Formula	Symmetry	Case	Functional	Remark	Result
ordered RbKSe₀.₅S₀.₅	Pmn2₁	-	r²SCAN	-	largest K–ligand distance in the first coordination shell 3.313 Å
Al₂YSc₂N₅	R3m	-	r²SCAN+D3(BJ)	-	me* 0.33 m_0
ZnZr₂N	C2/m	-	HSE	-	volume per atom 16.1 Å³ per atom
NiRuP	P-62m	-	MACE-MPA-0 (machine-learned potential)	-	Voigt–Reuss–Hill shear modulus 76.28 GPa; Hill Young's modulus EH 206.4 GPa; elastic stiffness coefficient c11 337.4 GPa; elastic stiffness coefficient c12 196.9 GPa; elastic stiffness coefficient c13 181.7 GPa; elastic stiffness coefficient c33 314.7 GPa
CaPbWO6	P312	on the lattice of SrPbWO6	r²SCAN	-	nearest-neighbor distance averaged over all atoms 2.033 Å; average Ca-site bond length (6 nearest neighbors) 2.531 Å
PtSrSb	P-6m2	-	GGA-PBEsol	-	volume per atom 26.1 Å³ per atom
copper germanium telluride	Imm2	+1% biaxial strain in the (010) plane	r²SCAN	-	lowest zone-centre optic mode frequency (negative when imaginary) 49.70 cm^-1
TaPt2Cu	I4/mmm	-	TM	-	volume per atom 14.6 Å³ per atom
Al₂MgSi₂	P-3m1	-	PET-OMAD-S (machine-learned potential)	-	volume per atom 18.8 Å³ per atom
GaPt₂Si	P4/mmm	-	SCAN+rVV10	doubtful: it includes the strain energy of another functional's geometry	E_f -0.43 eV atom⁻¹
MnLaAsO₆	P312	-	r²SCAN+rVV10	-	net spin moment 0.33 μ_B/atom
Li2TlAsI6	R-3	-1% uniaxial strain along [0001]	r²SCAN	-	computed energy gap 2.11 eV
ordered Ta₀.₇₅Nb₀.₂₅CoGe	P-43m	-	DFT-LDA	-	incompressibility 217 GPa
InAl2N3	P3m1	+0.75% biaxial strain in the (10-10) plane	r²SCAN	-	energy difference ΔE with respect to the unstrained lattice 1.524 meV per atom; average in-plane normal stress (+ tensile, − compressive) 2.684 GPa
ordered In₀.₆Al₀.₄As₀.₂Sb₀.₈	R3m	at 2 GPa	r²SCAN	-	volume strain εV -3.596 %
BiLi₂Rb	Fm-3m	-	PET-OMAD-S (machine-learned potential)	-	lowest zone-centre optic mode frequency (negative when imaginary) 78.53 cm^-1